Simulation summary

NaPb2YBr8 in P2/m, #10 was studied in r2SCAN+rVV10, where its hole mass (at 17° from the normal to the ab plane) equals 0.61 m_e, its hole mass (at 17° from a) equals 1.7 m_e and its hole mass (along b) equals 11 m_e.
Within DFT (r2SCAN), La2Ag2O2TeSe in P4mm, #99 is found to have a hole mass (in the ab plane) of 0.43 m_e and a hole mass (along c) of 1.6 m_e.
ferberite (FeWO4) in P2/c, #13 was studied in r2SCAN+U, where its hole mass (at 4° from the normal to the ab plane) equals 4.8 m_e and its hole mass (at 4° from a) equals 35 m_e.
Within DFT (r2SCAN), Ga2Ge2O7 in P2_1/c, #14 is found to have a hole mass (at 37° from c) of 1.3 m_e, a hole mass (along b) of 13 m_e and a hole mass (at 37° from the normal to the bc plane) of 15 m_e.
Within r2SCAN+U, NaV4O8 in Cm, #8 is found to have a hole mass (along b) of 4.2 m_e and a hole mass (at 10° from a) of 11 m_e.
Within DFT (r2SCAN), YCuTeS in P21/c is found to have a hole mass (at 13° from [101]) of 0.29 m_e, a hole mass (along b) of 1.5 m_e and a hole mass (at 23° from [10−1]) of 1.7 m_e.
Within r2SCAN+U, LiNbO3-type FeScO3 in R3c, #161 is found to have a hole mass (in the ab plane) of 8.4 m_e and a hole mass (along c) of 3.0 m_e.
Within r2SCAN+U+rVV10, Fr2VCl6 in I4/mmm, #139 is found to have a hole mass (in the ab plane) of 5.0 m_e and a hole mass (along c) of 38 m_e.
PbCd2CoF8 in P2/m, #10 was studied in r2SCAN+U, where its hole mass (along b) equals 2.5 m_e, its hole mass (at 14° from [101]) equals 4.0 m_e and its hole mass (at 20° from the normal to the bc plane) equals 4.4 m_e.
Within r2SCAN+rVV10, Sr2InAlSe5 in Cmc2_1, #36 is found to have a hole mass (along c) of 1.0 m_e, a hole mass (along a) of 2.1 m_e and a hole mass (along b) of 4.2 m_e.
Within r2SCAN+rVV10, C14H13AgBF4N5 in P-1 is found to have a hole mass (at 2° from c) of 9.2 m_e and a hole mass (at 4° from the normal to the bc plane) of 50 m_e.
Within r2SCAN+U, KFe(HSO4)(SO4)·2H2O in P1 is found to have a hole mass (along a) of 10 m_e.